DFT results

Pt3SrBa3 (space group #148) by PET-OMat-S (machine-learned potential) → elastic stiffness constant C44 12.56 GPa, ν (Hill average) 0.311, longitudinal wave velocity of the polycrystalline aggregate 2.475 km s⁻¹, shear sound speed (polycrystalline) 1.295 km s⁻¹, Debye temperature from elastic wave velocities 131.5 K
lead sulfide (space group #194) by DFT-LDA → elastic stiffness constant C44 44.69 GPa, ν (Hill average) 0.308, longitudinal wave velocity of the polycrystalline aggregate 3.587 km s⁻¹, shear sound speed (polycrystalline) 1.891 km s⁻¹, Debye temperature from elastic wave velocities 213.1 K; vs observed: PbS (Fm-3m): Poisson's ratio = 0.28 (300 K, ultrasonic pulse-echo), Debye temperature = 229 K (from elastic constants); PbS (NaCl type, Fm-3m): longitudinal speed of sound = 3460 m/s, transverse speed of sound = 1910 m/s